Within r2SCAN meta-GGA, Fe₃Ni₂ (P4/mmm) is found to have a percent change of axes for 1 percent of volume (a) of 0.38 and a percent change of axes for 1 percent of volume (c) of 0.24.